Computed values

With r2SCAN, we obtain for PtAg2 (space group P2/m) a lattice constant a of 7.021 Å, a lattice constant b of 2.825 Å, a lattice constant c of 9.966 Å, a density of 13.81 g/cm³, a mean distance to the nearest neighbour of 2.799 Å and a β of the conventional cell of 91.00 °.
Calculations on Ba₂Zn₂PBiO (space group P1) with r2SCAN yield a lattice constant a of 4.228 Å, a lattice constant b of 6.605 Å, a lattice constant c of 7.127 Å, a density of 6.412 g/cm³, a mean distance to the nearest neighbour of 2.435 Å and a mean distance from Bi to its 3 nearest neighbours of 2.784 Å.
With r2SCAN, we obtain for Hf₂FePtSb₂ (space group I4̄2d) a lattice constant a of 6.224 Å and a lattice constant c of 12.31 Å.
Calculations on TaMo₂ReSe₈ (space group Pmm2) with r²SCAN+rVV10 yield a lattice constant a of 3.366 Å, a lattice constant b of 12.70 Å and a lattice constant c of 5.788 Å.
Calculations on AgSn₄Sb₅ (space group I4/mmm) with r2SCAN yield a lattice constant a of 4.295 Å and a lattice constant c of 30.19 Å.
Calculations on Ba₂Ca₂PBiO (space group I4mm) with r2SCAN yield a lattice constant a of 4.789 Å and a lattice constant c of 17.53 Å.
With PBEsol, we obtain for Si substituting for In (4-fold site) in Ba2AuIn3Al4 (space group P-4m2) (16.7% Si) a lattice constant a of 4.627 Å, a lattice constant c of 11.30 Å, a mean distance from the doped site to its 4 nearest neighbours of 2.563 Å and a change in volume per atom of -2.259 %.
With HSE06, we obtain for FeSi₄As₃P (space group P1) a lattice constant a of 4.997 Å, a lattice constant b of 5.682 Å, a lattice constant c of 6.231 Å, a density of 4.543 g/cm³, a mean distance to the nearest neighbour of 2.284 Å and a mean distance from P to its 4 nearest neighbours of 2.322 Å.